First-principles data

HSE06 run on Bi2ZnSr3O9 (P-3m1, No. 164) (remark: doubtful) finished: theoretical smallest direct gap = 0.623 eV
LC-ωPBE run on Mg4Sn3GeAs8 (P1) finished: theoretical band gap = 5.85 eV